Simulation summary

an O vacancy with added 2 H near the interface of HfSiO4 on Si(001), 0.4 Å into the amorphous HfSiO4 from interface 1, the upper (001) face of Si against HfSiO4
functional: r2SCAN
remark: one site in one model; the passivant doesn't stay bonded at the defect; this method missed its lab check
H-H bond length (charge state 0): 0.745 Å
harmonic H-H stretch wavenumber (charge state 0): 4335 cm-1
anharmonic H-H stretch wavenumber (charge state 0): 4076 cm-1
harmonic D-D stretch wavenumber (charge state 0): 3066 cm-1
anharmonic D-D stretch wavenumber (charge state 0): 2936 cm-1